First-principles data

| Crystal | System | Functional | Remark | Minimum nonbonded C(ads)···In(surf) distance [Å] | Maximum change in Co–C bond length upon adsorption [Å] | Largest change in C-C bond length on adsorption [Å] |
|---|---|---|---|---|---|---|
| CoCp2 adsorbed on hydroxylated bixbyite In2O3(111), with 3.4 bridging OH per nm² | coverage 0.56 per nm², intact | r2SCAN+rVV10 | the gap nearly closes, so it's sensitive to the cell and method | 3.02 | -0.087 | 0.028 |